DFT results

Ta₂NbC₃ (P3̄m1), neutral C monovacancy (V(C)) (next to 6 Ta), 24-site supercell by optB88-vdW => electronic density of states near the Fermi level (within about 0.4 eV) 0.368 states/eV per atom
NbW₂CN₂ (C2) by GGA-PBEsol => electronic density of states near the Fermi level (within about 0.4 eV) 0.277 states/eV per atom